DFT results

| Compound | Space group | Theory | Result |
|---|---|---|---|
| Ti5NbSn2 | P-4m2 | r2SCAN | Sn 5p orbital occupancy per atom 3.3; normalized first moment of the occupied Sn 5p projected density of states about EF -3.07 eV |
| Zr₂La | Cmcm, #63 | r2SCAN | B0 57 GPa |